First-principles data

| crystal | method | remark | result |
|---|---|---|---|
| niobium arsenide (001) [I4₁md]/germanium telluride (112̄0) [R3m] | r2SCAN+rVV10 with HSE06 band edges | this method failed a lab check: a barrier's change between two metals on one substrate | n-type Schottky barrier 0.66 eV |
| Zr₃Ru on amorphous hafnium oxide | r2SCAN with HSE06 band edges | a learned potential made the glass; doubtful | p-type Schottky barrier 4.419 eV |
| cobalt(0001) coating on zirconium nitride (001) | r2SCAN+rVV10 | - | separation work 2.95 J/m2; work of adhesion (lesser of the work of separation and twice the metal surface energy) 2.95 J/m2; Young–Dupré contact angle 81 degrees; equilibrium interfacial distance d_0 2.24 Å |
| C2/m CuAl(11-2) on I-42d CdSnAs2(110) | r2SCAN+rVV10 with HSE06 band edges | this method failed a lab check: a barrier's change between two metals on one substrate | n-type Schottky barrier -0.27 eV; p-type Schottky barrier 0.46 eV |
| Fdd2 Sr3P4(100) on P4/nmm ThOTe(001) | r2SCAN+rVV10 with HSE06 band edges | - | VBM of Sr₃P₄ relative to ThOTe -0.29 eV; CBM of Sr₃P₄ relative to ThOTe 0.67 eV |
| SrSn₂As₂(0001) [R3̄m]/calcium chloride (010) [Pnnm] | r2SCAN+rVV10 | - | shortest film–substrate distance 3.36 Å; interface dipole -0.33 eV |
| AlGaN₂(0001̄) with an IrSn₂ overlayer | DFT (r2SCAN) | - | specific interface energy γ_i 2.28 J/m2 |
| ruthenium(0001) coating on Li-terminated lithium aluminate (101) | r2SCAN+rVV10 with HSE06 band edges | - | n-type Schottky barrier 2.69 eV |